* MgZnO$_2$ [I4$_1$/amd, No. 141], temperature: 300, bands: hse06, carriers: holes, doping: 19: strained cells' stresses (r²SCAN) longitudinal elastic constant c$_l$ (input to AMSET) 314 GPa
* CsBi$_2$Br$_7$ [P$\bar{1}$, No. 2]: strained cells' stresses (r²SCAN+rVV10) longitudinal elastic constant c$_l$ (input to AMSET) 25 GPa
* PdPtSBr$_2$ [Cm, No. 8], temperature: 300, bands: hse06, carriers: electrons, doping: 19: strained cells' stresses (r²SCAN+rVV10) longitudinal elastic constant c$_l$ (input to AMSET) 52 GPa
* HfZrN$_2$I$_2$ [Pmm2, No. 25], temperature: 300, carriers: holes, doping: 19: strained cells' stresses (r²SCAN+D4) longitudinal elastic constant c$_l$ (input to AMSET) 73 GPa
* BeGa$_2$Te$_4$ [I$\bar{4}$, No. 82]: strained cells' stresses (r²SCAN+rVV10) longitudinal elastic constant c$_l$ (input to AMSET) 77 GPa
* GeSb2I2 [R-3m], temperature: 300, bands: hse06, carriers: holes, doping: 19: strained cells' stresses (r²SCAN+rVV10) longitudinal elastic constant c$_l$ (input to AMSET) 35 GPa
* tetragonal PbTiO3 [P4mm], temperature: 300, carriers: holes, doping: 19: strained cells' stresses (r²SCAN+rVV10) longitudinal elastic constant c$_l$ (input to AMSET) 161 GPa
* Th3As4 [I-43d], temperature: 600, bands: hse06, carriers: electrons, doping: 19: strained cells' stresses (r²SCAN) longitudinal elastic constant c$_l$ (input to AMSET) 175 GPa
* YHPo [P$\bar{6}$m2, No. 187], temperature: 300, bands: hse06, carriers: holes, doping: 19: strained cells' stresses (r²SCAN) longitudinal elastic constant c$_l$ (input to AMSET) 131 GPa
* monoclinic indium orthotantalate, temperature: 300, bands: hse06, carriers: holes, doping: 19: strained cells' stresses (r²SCAN) longitudinal elastic constant c$_l$ (input to AMSET) 292 GPa
* SrS2 [I4/mcm], temperature: 300, carriers: holes, doping: 19: strained cells' stresses (r²SCAN+rVV10) longitudinal elastic constant c$_l$ (input to AMSET) 100 GPa
* CaSnTe$_2$ [R$\bar{3}$m, No. 166], temperature: 300, carriers: holes, doping: 19: strained cells' stresses (r²SCAN+rVV10) longitudinal elastic constant c$_l$ (input to AMSET) 78 GPa